Simulation summary

TaHf2S4Te2 (space group Cm) by r2SCAN+D3(BJ) → DOS within ~0.4 eV of E_F 0.500 states/eV per atom
(001) CoCu2 surface (space group I4/mmm), 5.5 Å thick film by MEAM (force field) → surface energy 1.40 J/m2
trirutile-type MgBi2O6, Sb_Bi, dopant: Sb, 25% by HSE06 hybrid DFT → unit-cell edge length a 4.786 angstrom, lattice parameter c 9.578 angstrom, average distance from the impurity site to the 6 nearest atoms 1.990 angstrom, ΔV/V (per-atom volumes) -2.889 %
Co6Pd (space group R-3m) by PBEsol+DMFT → largest long-lived d-shell local moment in the paramagnetic state 1.143 μ_B, largest unscreened (instantaneous) d-shell local moment 1.736 μ_B
(101) V5Mo4Rh surface (space group P4/mmm), 11.9 Å thick film by r2SCAN+SOC → surface energy 3.13 J/m2
Ca2PdCuAl4 (space group Amm2) by r2SCAN meta-GGA → DOS within ~0.4 eV of E_F 0.367 states/eV per atom
ferroelectric LiNbO3 (space group R3c), Ca substituting for Nb, 1 in 8 by r2SCAN meta-GGA → total magnetic moment per cell 3 μ_B, maximum local spin moment 0.680 μ_B
HfPt3Se5Te3 (space group P3m1), As substituting for Te (site 2 of 3), 1 in 9 by rVV10 → substitution energy 0.48 eV
Ge5Si (space group P21/m), (010) surface, 8.0 Å film, hydrogen-capped by DFT-LDA → electron affinity 3.57 eV
(010) InAl3P4 surface (space group Cm), 7.9 Å thick film by r2SCAN meta-GGA → electron affinity 3.67 eV
TiNbW4N6 (space group Pmm2), V_W⁰ (site 1 of 2), 48-atom host supercell, chemical potentials taken from the elemental phases by PET-MAD-S 1.6 (machine-learned potential) → formation enthalpy -1.66 eV
RhCo5Ni2 (space group Pmmn) by r2SCAN meta-GGA → unit-cell edge length a 4.059 angstrom, lattice parameter b 10.10 angstrom, lattice parameter c 4.334 angstrom
Mg4Sc3Ag (space group P4/mmm) by GGA-PBEsol → bulk modulus B 55 GPa
BeCdSe2 (space group I-42d), neutral Cd vacancy, 32-atom cell by r2SCAN meta-GGA → average outward relaxation of the first-neighbor shell around the defect 0.143 angstrom, largest atomic shift in the host crystal 0.154 angstrom
LaZnHfAs3 (space group P2_1/m), Zn_i⁰, 24-atom host supercell by optB88-vdW → DOS within ~0.4 eV of E_F 0.229 states/eV per atom
(110) FrInO2 surface (space group I-42d), 11.2 Å thick film by MS-PBEl → ionisation energy 4.29 eV